Crystal; Symmetry; Functional; Magnetic moment [μB/atom]
Y2FeIr3; No. 194; DFT-r2SCAN; 0.00